Crystal, Space group, Theory, Result
Cd₄SSe₂Te, "I-42m, tetragonal", rMS-RPBEl, calculated largest energy gap near the Fermi level 0.937 eV; calculated HOMO-LUMO energy gap ΔE_HL 0.937 eV
AlZr₅Sb₃, "P6₃/mcm, hexagonal", HISS, DOS within ~0.4 eV of E_F 0.343 states/eV per atom